Computed values

Ga2SeS4 in I4/m by SCAN (remark: doubtful: it includes the strain energy of another functional's geometry) => enthalpy of mixing ΔH_mix from the I4/m end members Ga2Se5 and Ga2S5 -97.16 meV/atom